When Mg2IrIn (P4/mmm) is calculated with DFT (r2SCAN), the abs(CQ) for In is 56.1 MHz and the highest In NQR frequency is 9.35 MHz.
When Ho4GaSbS9 (Aea2) is calculated with DFT (r2SCAN), the abs(CQ) for Sb is 334 MHz and the highest Sb NQR frequency is 93.7 MHz.
We ran r2SCAN+rVV10 on C14H8O2N2Br2 (P-1) and found that its abs(CQ) for N is 3.49 MHz, its highest N NQR frequency is 3.03 MHz, its bromine electric field gradient (Vzz) is 71.6 ×10²¹ V/m², its Br-site field-gradient asymmetry parameter is 0.07, its abs(CQ) for Br is 534 MHz and its highest Br NQR frequency is 267 MHz.
We ran DFT (r2SCAN) on RbPdH3 (P63/mmc) and found that its abs(CQ) for Pd is 143 MHz, its highest Pd NQR frequency is 42.9 MHz, its hydrogen electric field gradient (Vzz) is -0.40 ×10²¹ V/m², its H-site field-gradient asymmetry parameter is 0.36, its abs(CQ) for H is 0.028 MHz and its highest H NQR frequency is 0.023 MHz.
We ran DFT (r2SCAN) on Y3ZnAl3Ge2 (P-62m) and found that its abs(CQ) for Ge is 42.2 MHz and its highest Ge NQR frequency is 7.03 MHz.
We ran r2SCAN+U on CrRhAsO6 (P-31c) and found that its abs(CQ) for O is 6.69 MHz and its highest O NQR frequency is 1.77 MHz.
When hardystonite (Ca2ZnSi2O7) is calculated with DFT (r2SCAN), the abs(CQ) for Zn is 3.94 MHz, the highest Zn NQR frequency is 1.18 MHz, the silicon electric field gradient (Vzz) is 3.75 ×10²¹ V/m² and the Si-site field-gradient asymmetry parameter is 0.88.
When Mn(NO3)2 (manganese(II) nitrate) (Pa-3) is calculated with r2SCAN+U, the abs(CQ) for N is 0.358 MHz, the highest N NQR frequency is 0.269 MHz, the oxygen electric field gradient (Vzz) is 21.5 ×10²¹ V/m², the O-site field-gradient asymmetry parameter is 0.68, the abs(CQ) for O is 13.3 MHz and the highest O NQR frequency is 3.72 MHz.
We ran DFT (r2SCAN) on SrHfO3 (Pnma) and found that its abs(CQ) for Hf is 205 MHz and its highest Hf NQR frequency is 43.1 MHz.
We ran DFT (r2SCAN) on V4MnGa (P4/mmm) and found that its abs(CQ) for Ga is 19.4 MHz and its highest Ga NQR frequency is 9.72 MHz.
When MgRhPd2B (P4/mmm) is calculated with DFT (r2SCAN), the abs(CQ) for B is 0.371 MHz and the highest B NQR frequency is 0.185 MHz.
When CrRh4Ge2 (R-3m) is calculated with DFT (r2SCAN), the abs(CQ) for Ge is 2.96 MHz and the highest Ge NQR frequency is 0.493 MHz.
We ran DFT (r2SCAN) on Ca4TcN5 (I4) and found that its abs(CQ) for Tc is 63.5 MHz and its highest Tc NQR frequency is 10.6 MHz.
We ran r2SCAN+U on YbU(BO3)2 (R-3) and found that its abs(CQ) for O is 3.42 MHz and its highest O NQR frequency is 0.924 MHz.
We ran r2SCAN+rVV10 on (NH4)2NbOF5 (C2/c) and found that its abs(CQ) for O is 2.21 MHz and its highest O NQR frequency is 0.645 MHz.
When CaMnCoAs2 (Cm) is calculated with DFT (r2SCAN), the abs(CQ) for Mn is 11.7 MHz, the highest Mn NQR frequency is 3.15 MHz, the cobalt electric field gradient (Vzz) is 2.08 ×10²¹ V/m², the Co-site field-gradient asymmetry parameter is 0.47, the abs(CQ) for Co is 21.1 MHz and the highest Co NQR frequency is 4.43 MHz.